Calculated properties

LAK gives Cd4SSeTe2 (Pmm2) a direction-averaged hole mass m_h (harmonic mean) of 0.271 mₑ.

GGA-PBE gives a neutral Si vacancy (site 3 of 3) in ZrSi5C6 (R3) (24-atom cell) an average nearest-neighbor outward relaxation at the defect site of 0.113 Å and a maximum displacement of a host atom from its unrelaxed position of 0.156 Å.

GGA-PBE predicts that Ga6N3P2As (P1, No. 1) has an electronic density of states near the Fermi level (within about 0.4 eV) of 0.050 states/eV per atom.

LDA gives Zn substituting for Ga in In3GaSe3S (P3m1) (1 in 4) (remark: doubtful: it includes the strain energy of another functional's geometry) a substitution energy E_sub of 0.42 eV.